PBEsol gives the (11$\bar{2}$0) facet of CoPd in P$\bar{6}$m2, no. 187 (film thickness 6.6 Å) an average DOS within approximately ±0.2 eV of the Fermi level of 1.322 states/eV per atom, a spin polarization near the Fermi level of -73.60 % and a max. atomic spin moment m$_{s}$ of 2.037 μB.

LDA gives the (100) facet of PtCu in C2/m, no. 12 (film thickness 10.6 Å) an average DOS within approximately ±0.2 eV of the Fermi level of 0.857 states/eV per atom.